Computed values

BaZnOS [Cmcm]
functional: r²SCAN
mean atoms-in-molecules (AIM) charge on Ba: 1.52 e
mean atoms-in-molecules (AIM) charge on Zn: 1.06 e
mean atoms-in-molecules (AIM) charge on O: -1.39 e
mean atoms-in-molecules (AIM) charge on S: -1.20 e

LaScO2Te [Cmcm]
functional: r²SCAN
mean atoms-in-molecules (AIM) charge on La: 2.00 e
mean atoms-in-molecules (AIM) charge on Sc: 2.02 e
mean atoms-in-molecules (AIM) charge on O: -1.37 e
mean atoms-in-molecules (AIM) charge on Te: -1.28 e

TiRuZn4 [F-43m]
functional: r²SCAN
mean atoms-in-molecules (AIM) charge on Ti: 1.43 e
mean atoms-in-molecules (AIM) charge on Ru: -0.81 e
mean atoms-in-molecules (AIM) charge on Zn: -0.15 e

NbOsTe4 [Pmn21]
functional: r²SCAN+rVV10
mean atoms-in-molecules (AIM) charge on Os: -0.34 e
mean atoms-in-molecules (AIM) charge on Nb: 1.29 e
mean atoms-in-molecules (AIM) charge on Te: -0.24 e

KCaCoH6 [F-43m]
functional: r²SCAN
mean atoms-in-molecules (AIM) charge on K: 0.76 e
mean atoms-in-molecules (AIM) charge on Ca: 1.58 e
mean atoms-in-molecules (AIM) charge on Co: 0.39 e
mean atoms-in-molecules (AIM) charge on H: -0.45 e

RbNiCr2O8 [P-3]
functional: r²SCAN+U
mean atoms-in-molecules (AIM) charge on Rb: 0.91 e
mean atoms-in-molecules (AIM) charge on Ni: 1.59 e
mean atoms-in-molecules (AIM) charge on Cr: 2.20 e
mean atoms-in-molecules (AIM) charge on O: -0.86 e

KAgUTe3 [Cmcm]
functional: r²SCAN+rVV10
mean atoms-in-molecules (AIM) charge on K: 0.81 e
mean atoms-in-molecules (AIM) charge on Ag: -0.01 e
mean atoms-in-molecules (AIM) charge on U: 1.78 e
mean atoms-in-molecules (AIM) charge on Te: -0.86 e

Yb3Rh3Ga8 [Immm]
functional: r²SCAN
mean atoms-in-molecules (AIM) charge on Yb: 1.42 e
mean atoms-in-molecules (AIM) charge on Rh: -0.91 e
mean atoms-in-molecules (AIM) charge on Ga: -0.19 e